Calculated properties

KNaH2SeS in Pm by PBE (remark: doubtful: the cell and its end members may not have kept one structure) → mixing enthalpy with respect to Pm KNaH2S2 and Pm KNaH2Se2 -1.807 meV/atom